First-principles data

According to r2SCAN+rVV10, TiCo [No. 129] has a total magnetic moment per atom of 0.6 μB per atom.

According to DFT (PBEsol), Mn [No. 69] (at 15 GPa) has a total magnetic moment per atom of 0.0 μB per atom.

At the PBE+U level, Cs3FeZn2F9 [P63/mmc] shows a total magnetic moment per atom of 0.3 μB per atom.

According to RPBE, an atomically thin sheet of Cr₃S₄ has a total magnetic moment per atom of 1.3 μB per atom.

According to DFT (PBE), Mn₆AuZnN₂ [No. 123] has a total magnetic moment per atom of 1.0 μB per atom.

At the DFT-LDA level, MnFeSn [P63/mmc] shows a total magnetic moment per atom of 1.2 μB per atom.

At the DFT-LDA level, antiperovskite ZnCo₃C shows a total magnetic moment per atom of 0.2 μB per atom.

According to PW91, Co₃Au₃Sn₂ [No. 187] (+1.5% biaxial strain in the (0001) plane) has a total magnetic moment per atom of 0.4 μB per atom.

At the DFT (PBEsol) level, Sr₂RuSnO₆ [No. 87] (+3% uniaxial strain along [110]) shows a total magnetic moment per atom of 0.2 μB per atom.

According to DFT (PBE), Ba₂TiRuO₆ [No. 25] (+2.25% shear strain between [010] and [100]) has a total magnetic moment per atom of 0.0 μB per atom.

At the DFT (PBE) level, ordered MnSe₀.₅Te₀.₅ [No. 160] (on the lattice of Zn2SeTe) shows a total magnetic moment per atom of 2.4 μB per atom.

According to DFT (PBE), TiV4Zn3 [Ibam] has a total magnetic moment per atom of 0.0 μB per atom.

At the r2SCAN+rVV10 level, LaGdO₃ [No. 156] (+2% biaxial strain in the (0001) plane) shows a total magnetic moment per atom of 1.4 μB per atom.

According to DFT-LDA, Fe₃CoPtNi [No. 156] (-0.75% biaxial strain in the (0001) plane) (remark: doubtful) has a total magnetic moment per atom of 1.5 μB per atom.

At the PW91 level, Co₂CuAl [No. 123] shows a total magnetic moment per atom of 0.3 μB per atom.

According to DFT (PBEsol), Fe₂Co₃Ni₃ [No. 115] has a total magnetic moment per atom of 1.5 μB per atom.